PBE run on Sc3In2N5 in C2/m finished: a-axis lattice constant = 10.77 Å, lattice parameter b = 3.255 Å, lattice constant c = 7.924 Å
r2SCAN+rVV10 run on BaSrTi2O6 in P4mm, Fe substituting for Ti (6-fold site), 1 in 6 (remark: doubtful: it includes the strain energy of another functional's geometry) finished: substitution energy = 6.45 eV
r2SCAN run on HfO₄V in Pmc2₁ finished: magnetic moment = 0.17 μB/atom
rev-vdW-DF2 run on SnGeSeTe in Pmn21, Bi substituting for Sn, under -3% of biaxial strain in the (010) plane (on the ordered crystal's own axes), 12.5% Bi finished: calculated energy separation between the highest filled and lowest empty states = 0.000 eV
LDA run on B3AlP2As2 in Cm, (010) surface, 6.8 Å film (remark: doubtful: it includes the strain energy of another functional's geometry) finished: surface energy γ = 1.19 J/m²
AM05 run on Tl3SbS3 in R3m, neutral Sb-on-S antisite, 28-atom cell, from the pure elements (remark: doubtful: it includes the strain energy of another functional's geometry) finished: formation energy E_f = 1.82 eV
PBEsol run on Mg₆O₇Zn in R3̄m, N dopant on an O site (site 3 of 4), with 14.3% nitrogen (remark: doubtful: the moment doesn't fit the electron count, so bands are partly filled on this k-mesh) finished: total spin moment per cell = 0.802 Bohr magnetons, largest single-site spin moment (m_max) = 0.662 Bohr magnetons
r2SCAN run on zinc-blende aluminium arsenide finished: arithmetic mean of the Voigt and Reuss shear moduli = 45.21 GPa, Young's modulus (Voigt–Reuss–Hill average) = 113.3 GPa, elastic stiffness constant C11 = 117.6 GPa, elastic stiffness constant C12 = 56.13 GPa, elastic stiffness constant C44 = 58.54 GPa, Poisson's ratio (Voigt–Reuss–Hill average) = 0.254 [measured: shear modulus = 42.4 GPa, Young's modulus = 116 GPa, C11 = 120.5 GPa (cubic, 298 K), C12 = 57.5 GPa (zincblende), C44 = 57.2 GPa (zinc blende, 300 K), Poisson's ratio = 0.27]